DFT results

Within r²SCAN, from the optical spectrum, CaCu4Zn2 (I4/mmm) is found to have a plasma frequency ωp of the free electrons of 5.78 eV.

Sr7Tl6I2 (I4/mmm) (wavelength: 633, thickness: 10) was studied in r²SCAN+rVV10, from the optical spectrum, where its plasma frequency ωp of the free electrons equals 4.16 eV.

ZrNbP (Pnma) was studied in r²SCAN, from the optical spectrum, where its plasma frequency ωp of the free electrons equals 3.28 eV.

Y4CdTe3 (Pm-3m) was studied in r²SCAN+rVV10, from the optical spectrum, where its plasma frequency ωp of the free electrons equals 2.78 eV.

Within r²SCAN, from the optical spectrum, SrMgCd2 (Fm-3m) is found to have a plasma frequency ωp of the free electrons of 5.52 eV.

Ba2PbSb2 (Immm) was studied in r²SCAN+rVV10, from the optical spectrum, where its plasma frequency ωp of the free electrons equals 3.06 eV.

ordered Na3Hg0.5Cd0.5 (Fm-3m) was studied in r²SCAN, from the optical spectrum, where its plasma frequency ωp of the free electrons equals 3.94 eV.

PdAg4Cd2In2 (Fmmm) was studied in r²SCAN, from the optical spectrum, where its plasma frequency ωp of the free electrons equals 7.44 eV.